We ran DFT-PBEsol on a random distribution of interstitial boron in ruthenium (P6₃/mmc, No. 194) (3.1 defects per 100 lattice sites) and found that its typical B–B NN distance is 5.07 Å, its typical distance d(B–Ru) to the closest Ru atom is 2.01 Å and its typical Ru–Ru NN distance is 2.60 Å.
When randomly placed B atoms on N sites in HfN (Fm-3m) (2.9 per 100 lattice sites, or 6% of the N sites) is calculated with DFT-PBEsol, the typical B–B NN distance is 4.80 Å, the typical distance d(B–N) to the closest N atom is 3.19 Å, the typical distance d(B–Hf) to the closest Hf atom is 2.25 Å, the typical N–N NN distance is 3.15 Å, the typical distance d(N–Hf) to the closest Hf atom is 2.24 Å and the typical Hf–Hf NN distance is 3.17 Å.
When a random distribution of interstitial boron in iridium (Fm3̄m, No. 225) (12.0 defects per 100 lattice sites) is calculated with DFT-PBEsol, the typical B–B NN distance is 2.82 Å, the typical distance d(B–Ir) to the closest Ir atom is 2.04 Å and the typical Ir–Ir NN distance is 2.65 Å.
We ran DFT-PBEsol on a random distribution of interstitial boron in aluminum (Fm3̄m, No. 225) (5.8 defects per 100 lattice sites) and found that its typical B–B NN distance is 4.00 Å, its typical distance d(B–Al) to the closest Al atom is 2.11 Å and its typical Al–Al NN distance is 2.78 Å.